Simulation summary

We ran DFT (r2SCAN) on Br_{Se} in GeSiS2Se2 (P1) (1 in 12) and found that its total spin magnetic moment of the cell is 1 μB and its maximum spin magnetic moment on a single atom is 0.243 μB.
We ran HSE06@PBE on the (11-20) surface plane of La2O2Se (P-3m1) (6.1 Å film) and found that its computed band gap is 3.05 eV.
When neutral S_{Ag} in silver copper sulfide (AgCuS) (Cmcm) (24-atom cell) is calculated with DFT (LDA), the computed gap between the highest occupied and lowest unoccupied levels is 0.000 eV.
When MgY2C2 (P-6m2) is calculated with DFT (r2SCAN) (remark: doubtful: the average over energy may be far from the value at the Fermi level itself, and can even change the other way), the electronic DOS in a window of about ±0.4 eV centered on the Fermi energy is 0.158 states/eV per atom.
We ran DFT-PBEsol on ZnSiN2 (P3m1) and found that its computed max. energy gap near EF is 0.738 eV and its computed gap between the highest occupied and lowest unoccupied levels is 0.738 eV.
When BiSbSe2Te (R3m) is calculated with DFT (LDA) (remark: doubtful: the gap is so narrow that the bands may be inverted), the electron effective mass m* is 0.11 m₀.
When the (110) surface plane of double perovskite Ba2LiOsO6 (5.7 Å film) is calculated with DFT-PBEsol, the specific surface energy is 0.67 J/m2.
When rhodium phosphide (Rh2P) (Fm-3m) is calculated with r²SCAN+rVV10, the electronic DOS in a window of about ±0.4 eV centered on the Fermi energy is 0.335 states/eV per atom.
When the (11-20) surface plane of BeTiCTe (R3m) (6.7 Å film) is calculated with DFT-PBE (remark: doubtful: it includes the strain energy of another functional's geometry), the specific surface energy is -0.85 J/m2.
When NbMo2 (Fmmm) is calculated with PET-MAD-S 1.6 (machine-learned potential), the G_VRH is 76.96 GPa, the E_Hill is 199.0 GPa, the ν (Hill average) is 0.293, the longitudinal wave speed cL in a polycrystal is 5.237 km/s, the aggregate shear-wave velocity VS is 2.833 km/s and the Debye temperature from elastic wave velocities is 370.2 K.
We ran DFT-PBE on InAl2BP4 (Pm) and found that its cell volume per atom is 19.5 Å^3/atom.
We ran PBEsol+D3(BJ) on the (100) surface of beta-tin-type InSb (I-4m2) (8.7 Å film) and found that its work function Φ is 4.39 eV. In the lab, InSb (zinc blende, F-43m) shows a work function of 4.77 eV.
When Si (Cmcm) is calculated with DFT-PBE, the maximum zone-centre vibrational frequency of the computational cell is 499.0 1/cm.
When a film with its surfaces parallel to the (100) planes of TaAsP (about 12 Å thick (on the ordered crystal's own axes), with Si for the outermost As) is calculated with DFT-PBEsol, the mean NN distance is 2.517 angstrom, the thickness excluding van der Waals radii is 10.31 angstrom and the distance from a substituted site to the nearest host atom in the film is 2.530 angstrom.
When vanadium titanium silicide (VTiSi4) (C2/m) is calculated with PET-MAD-S 1.6 (machine-learned potential), the cell volume per atom is 13.4 Å^3/atom.
We ran DFT-PBEsol on the (010) surface plane of titanium platinum silicide (TiPtSi) (Pnma) (9.5 Å film) (remark: doubtful: it includes the strain energy of another functional's geometry) and found that its specific surface energy is 2.67 J/m2.